Simulation summary

Formula, Case, Functional, Result
reactant complex of the gas-phase abstraction Rh(MeCp)(chd) + O → Rh(cyclo[CH2CHCHCHCHCH])(MeCp) + OH, "triplet; chd: 1,3-cyclohexadiene", ωB97X-D3(BJ), C-H distance (bond that the reaction breaks) 1.10 Å; C-H Mayer bond order (bond that the reaction breaks) 0.92; O-H distance (bond that the reaction forms) 2.33 Å; O-H Mayer bond order (bond that the reaction forms) 0.00
entrance-channel complex of the gas-phase In(CH3)3 + F → In(CH2)(CH3)2 + HF abstraction, multiplicity: doublet, ωB97X-D3(BJ), C-H distance (bond that the reaction breaks) 1.09 Å; C-H Mayer bond order (bond that the reaction breaks) 0.95; F-H distance (bond that the reaction forms) 2.60 Å; F-H Mayer bond order (bond that the reaction forms) 0.00
TS of the oxidative addition Ru(CH2CHCH2)2(g) + CH4(g) → RuH(CH2CHCH2)2(CH3)(g), step 2 of 2 along the singlet reaction coordinate, ωB97X-D3(BJ), C-H distance (bond that the reaction breaks) 1.62 Å; C-H Mayer bond order (bond that the reaction breaks) 0.32; Ru-C distance (bond that the reaction forms) 2.13 Å; Ru-C Mayer bond order (bond that the reaction forms) 0.73; Ru-H distance (bond that the reaction forms) 1.57 Å; Ru-H Mayer bond order (bond that the reaction forms) 0.66
the reactant complex of the gas-phase abstraction Rh(Me-amd)(CO)2 + NH2 → Rh(CH3NC(CH2)NCH3)(CO)2 + NH3, "doublet; Me-amd: N,N'-dimethylacetamidinate", ωB97X-D3(BJ), C-H distance (bond that the reaction breaks) 1.10 Å; C-H Mayer bond order (bond that the reaction breaks) 0.93; N-H distance (bond that the reaction forms) 2.71 Å; N-H Mayer bond order (bond that the reaction forms) 0.00
homogeneous gas-phase step Sc(N(CH3)2)3 + CH3 ⟶ CH4 + Sc(CH3NCH2)(N(CH3)2)2, -, ωB97X-D3(BJ), C-H distance (reacting bond in the first reactant) 1.11 Å; C-H Mayer bond order (reacting bond in the first reactant) 0.95; Hirshfeld charge on the Sc in the first reactant 0.68 e; Hirshfeld charge on the C at the reaction site in the first reactant -0.07 e
transition state of the gas-phase abstraction Al(CH3CH(CH3)O)(CH3)2 + CF3 → Al(CH3CH(CH2)O)(CH3)2 + CHF3, doublet pathway, ωB97X-D3(BJ), C-H distance (breaking bond) 1.30 Å; C-H Mayer bond order (breaking bond) 0.60; C-H distance (forming bond) 1.41 Å; C-H Mayer bond order (forming bond) 0.45
entrance-channel complex of the gas-phase Ta(CH3)3Cl2 + O → Ta(CH2)(CH3)2Cl2 + OH abstraction, in the S = 1 spin state, ωB97X-D3(BJ), C-H distance (bond that the reaction breaks) 1.09 Å; C-H Mayer bond order (bond that the reaction breaks) 0.96; O-H distance (bond that the reaction forms) 2.96 Å; O-H Mayer bond order (bond that the reaction forms) 0.00
transition state of the gas-phase abstraction Ru(PhEt)(chd) + F → Ru(cyclo[C(CHCH3)CHCHCHCHCH])(chd) + HF, "doublet path; PhEt: ethylbenzene, chd: 1,3-cyclohexadiene", ωB97X-D3(BJ), C-H distance (breaking bond) 1.37 Å; C-H Mayer bond order (breaking bond) 0.50; F-H distance (forming bond) 1.18 Å; F-H Mayer bond order (forming bond) 0.44
transition state of the gas-phase abstraction Cu(Me-amd) + H → Cu(CH3NC(CH2)NCH3) + H2, "doublet path; Me-amd: N,N'-dimethylacetamidinate", ωB97X-D3(BJ), C-H distance (breaking bond) 1.34 Å; C-H Mayer bond order (breaking bond) 0.49; H-H distance (forming bond) 0.95 Å; H-H Mayer bond order (forming bond) 0.51